First-principles data

[PBE0-D3(BJ)//ωB97X-D3(BJ)] gas-phase dissociative electron attachment e⁻ + TiCl3(OiPr) → TiCl3⁻ + OiPr (remark: not checked against measurements): 0 K thermochemical threshold energy = 1.98 eV
[r2SCAN+rVV10] single Ru adatom on the Co_0.75Cr_0.25 top layer of Co(0001) (remark: not checked against measurements; functionals disagree on its spin; the added element's arrangement is assumed): E_a for hopping along the fast-diffusion direction = 0.643 eV
[r2SCAN+rVV10] anatase TiO2 with 1 In for Ti and 1 Sb for Ti in 8 formula units, lowest arrangement found, stress-free, space group P1 (remark: not checked against measurements): oxygen character of the valence-band-edge states = 0.95, Ti-projected weight of the conduction band edge = 0.98
[PBE0-D3(BJ)//ωB97X-D3(BJ)] the gas-phase dissociative electron attachment e⁻ + Si2H3 → SiH2Si + H⁻, parent molecule: disilenyl radical (remark: not checked against measurements): 0 K thermochemical threshold energy = 2.25 eV
[transition-state theory with Eckart tunneling on PBE0-D3(BJ)//ωB97X-D3(BJ)] gas-phase reaction Si(CH3)3(N(CH3)2) + cyclo[OSiH2OSiH2OSiH2OSiH2] → Si(CH3)3(OSiH2OSiH2OSiH2OSiH2N(CH3)2), second reactant: a molecular model of a siloxane ring of four Si; surface modeled: silica (remark: not checked against measurements): log₁₀ of the second-order rate constant (cm³ molecule⁻¹ s⁻¹) in the infinite-pressure limit at 100 °C = -31.7, log₁₀ of the second-order rate constant (cm³ molecule⁻¹ s⁻¹) in the infinite-pressure limit at 200 °C = -28.7, log₁₀ of the second-order rate constant (cm³ molecule⁻¹ s⁻¹) in the infinite-pressure limit at 300 °C = -26.8, log₁₀ of the second-order rate constant (cm³ molecule⁻¹ s⁻¹) in the infinite-pressure limit at 400 °C = -25.3
[PBE0-D3(BJ)//ωB97X-D3(BJ)] the gas-phase dissociative electron attachment e⁻ + SiH3F → SiH3 + F⁻ (remark: not checked against measurements): 0 K thermochemical threshold energy = 2.95 eV
[ωB97M-V/C-PCM//B3LYP-D4] HCl attack on a Si(OH)3-OSiH3 cluster representing SiO2 with Si–O bond rupture in aqueous medium, 3 further explicit waters, etchant at 1 mol/L, its parts already together, associative path (remark: this method missed its lab check; the change with temperature is unreliable): log₁₀(k_TST/s⁻¹) per bond (80 °C, [preassociated etchant] = 1 M) = -1.0
[PBE0-D3(BJ)//ωB97X-D3(BJ)] gas-phase dissociation InMe(dmp) → In(dmp) + CH3, dmp: 3-dimethylaminopropyl (remark: not checked against measurements): energy required to break the bond at T = 0 K = 1.26 eV